tetragonal strontium titanium trioxide (I4/mcm), defect pair of Al substituting for Ti and a vacancy on the O sublattice, charge +2, spin 1/2, on the O site with 4 Sr and 2 Ti at a mean 2.49 Å, about C1 symmetry, nucleus: O with 2 Ti at 1.93 to 2.00 Å and 3 Sr at 2.60 to 2.81 Å, 2.89 Å from the atom with the most spin, mean of 2 alike; PBEsol on HSE06 geometries (remark: some of the distortion may be the host's own); isotropic ¹⁷O hyperfine coupling a -3.84 MHz; axial ¹⁷O hyperfine coupling b (A∥ = a + 2b) -5.86 MHz; quadrupole coupling eQVzz/h of ¹⁷O -0.90 MHz; net spin on the atom (in its Voronoi cell) 0.037 electrons
quartz-type germanium(IV) oxide, Al substituting for Ge, charge +1, spin 1, about C2 symmetry, nucleus: O with 1 Al at 1.68 Å and 1 Ge at 1.72 Å, 2.72 Å from the atom with the most spin, mean of 2 alike; r2SCAN on HSE06 geometries (remark: in a test radical the isotropic part was over 25% off the all-electron value); isotropic ¹⁷O hyperfine coupling a -8.53 MHz; axial ¹⁷O hyperfine coupling b (A∥ = a + 2b) -6.51 MHz